{"formula": "monoclinic Hf3S2Se2Te2", "sg": "C2/m, #12", "xc": "SCAN+rVV10", "ΔHf [eV/atom]": -1.37}
{"formula": "Ga2TeS", "sg": "R3m", "xc": "r²SCAN+D3(BJ)-ATM", "ΔHf [eV/atom]": -0.28}
{"formula": "tetragonal Ta-Pd-Al compound TaPd6Al", "sg": "P4/mmm, #123", "xc": "PBEsol", "ΔHf [eV/atom]": -0.63}
{"formula": "monoclinic Hg2OS", "sg": "Cm, #8", "xc": "SevenNet-l3i5 (machine-learned potential)", "ΔHf [eV/atom]": -0.13}
{"formula": "Ti3Ru2Au", "sg": "P4/mmm", "xc": "PBEsol", "ΔHf [eV/atom]": -0.60}
{"formula": "CuSnBiTe", "sg": "R3m", "xc": "vdW-DF-cx", "remark": "doubtful: it includes the strain energy of another functional's geometry", "ΔHf [eV/atom]": 0.04}
{"formula": "Cu2In3", "sg": "P-3m1", "xc": "LDA", "ΔHf [eV/atom]": 0.08}
{"formula": "orthorhombic lanthanum lutetium sulfide La3LuS4", "sg": "Cmmm, #65", "xc": "PET-OMAD-S (machine-learned potential)", "ΔHf [eV/atom]": -1.99}
{"formula": "KLiNb2O6", "sg": "R3", "xc": "MS2", "ΔHf [eV/atom]": -2.66}
{"formula": "monoclinic ordered Ba0.5Sr0.5Nb2O6", "sg": "P2/m, #10", "xc": "HSE06", "ΔHf [eV/atom]": -2.95}
{"formula": "In3WTe2", "sg": "I4/mmm", "xc": "MACE-MPA-0 (machine-learned potential)", "ΔHf [eV/atom]": 0.33}
{"formula": "WReSe3Te", "sg": "P3m1", "xc": "r²SCAN+D3(BJ)", "ΔHf [eV/atom]": -0.28}
{"formula": "tetragonal lutetium hafnium zirconium nitride LuHfZr2N", "sg": "P4/mmm, #123", "xc": "r2SCAN", "ΔHf [eV/atom]": -0.71}
{"formula": "hexagonal Mo-Ni-Sn compound MoNiSn", "sg": "P63/mmc, #194", "xc": "PET-OMat-S (machine-learned potential)", "ΔHf [eV/atom]": 0.09}
{"formula": "tetragonal SrCu2GeSi", "sg": "I4mm, #107", "xc": "PBEsol", "ΔHf [eV/atom]": -0.41}
{"formula": "HgZn3S2Te2", "sg": "P3m1", "xc": "LDA", "remark": "doubtful: it includes the strain energy of another functional's geometry", "ΔHf [eV/atom]": -0.42}
{"formula": "orthorhombic Sc3Zr3Ru3CuPt2", "sg": "Imm2, #44", "xc": "r2SCAN", "ΔHf [eV/atom]": -0.78}
{"formula": "rhombohedral ordered Cd0.625Hg0.375Se0.5Te0.5", "sg": "R3m, #160", "xc": "BLYP", "remark": "doubtful: it includes the strain energy of another functional's geometry", "ΔHf [eV/atom]": -0.43}
{"formula": "orthorhombic CuInSTe", "sg": "I212121, #24", "xc": "LAK", "remark": "doubtful: it includes the strain energy of another functional's geometry", "ΔHf [eV/atom]": -0.53}
{"formula": "tetragonal ordered Rb0.5Na0.5MgSb", "sg": "P4mm, #99", "xc": "WC", "remark": "doubtful: it includes the strain energy of another functional's geometry", "ΔHf [eV/atom]": -0.54}
{"formula": "rhombohedral CsYSTe", "sg": "R3m, #160", "xc": "LAK", "ΔHf [eV/atom]": -1.83}
{"formula": "monoclinic potassium cadmium tin telluride K2Cd2SnTe4", "sg": "C2/m, #12", "xc": "PBEsol", "ΔHf [eV/atom]": -0.60}
{"formula": "trigonal Sc2CH2", "sg": "P-3m1, #164", "xc": "r²SCAN+D3(BJ)", "ΔHf [eV/atom]": -0.81}
{"formula": "tetragonal calcium nickel silver silicide CaNiAgSi2", "sg": "I-4m2, #119", "xc": "LDA", "ΔHf [eV/atom]": -0.47}
{"formula": "monoclinic ordered AgBSe0.5Te1.5", "sg": "C2, #5", "xc": "AM05", "remark": "doubtful: it includes the strain energy of another functional's geometry", "ΔHf [eV/atom]": 0.14}
{"formula": "orthorhombic Ba-Sr-Pd-Ag compound BaSrPdAg", "sg": "Amm2, #38", "xc": "vdW-DF-cx", "ΔHf [eV/atom]": -0.45}
{"formula": "MnIr2", "sg": "Cmmm", "xc": "LDA", "remark": "doubtful", "ΔHf [eV/atom]": -0.11}
{"formula": "tetragonal Hf-Zr-Au compound HfZr2Au", "sg": "P4/mmm, #123", "xc": "r2SCAN", "ΔHf [eV/atom]": -0.34}
{"formula": "tetragonal rubidium lithium cadmium sulfide RbLiCdS2", "sg": "I-4m2, #119", "xc": "PBEsol+D3(BJ)", "remark": "doubtful: it includes the strain energy of another functional's geometry", "ΔHf [eV/atom]": -1.16}
{"formula": "cubic magnesium tin sulfide Mg6SnS8", "sg": "Fm-3m, #225", "xc": "SCAN", "remark": "doubtful: it includes the strain energy of another functional's geometry", "ΔHf [eV/atom]": -1.45}
{"formula": "trigonal copper zirconium arsenide Cu2ZrAs2", "sg": "P-3m1, #164", "xc": "HSE06", "ΔHf [eV/atom]": -0.62}
{"formula": "trigonal cesium tantalum bismuth oxide Cs3Ta2BiO9", "sg": "P-3m1, #164", "xc": "SCAN", "remark": "doubtful: it includes the strain energy of another functional's geometry", "ΔHf [eV/atom]": -2.11}